First-principles data

Within r²SCAN+rVV10, the band of the Hf-O stretch of OH bonded to Hf (mixed with the bend of OH bonded to Hf; one mode per cell) at the reacting site after the step Hf-O-H* + SiMe3(NMe2) → Hf-O-SiMe3* + HNMe2 (earlier: HfCl4 binds at O-H and loses Cl as HCl, then H2O replaces the grafted group's Cl with OH, releasing HCl (three times)) on hydroxylated (101) face of α-cristobalite SiO₂ with 4.9 OH nm⁻² present as single silanols (1.6 nm² cell) (remark: the product may have lower forms) is found to have an average bond length for the stretching mode of 1.984 Å, a Cartesian interatomic force constant along the bond of 18.0 eV/Å² and a portion of the band attributable to the stated motion of 68 %.